compound	space group	case	functional	remark	energy relative to the R3m order with 29% unlike pairs [meV/atom]
Ge5SSe3Te	R3m, no. 160	ordering with R3m symmetry, 21% of pairs unlike	r2SCAN	-	-0.161
In7P4As3	R3m	R3m order with 14% unlike pairs	revPBE0	doubtful: it includes the strain energy of another functional's geometry	-0.077
Pb3CdSnTe5	R-3m, no. 166	ordering with R3m symmetry, 14% of pairs unlike	SCAN+rVV10	doubtful: it includes the strain energy of another functional's geometry	1.574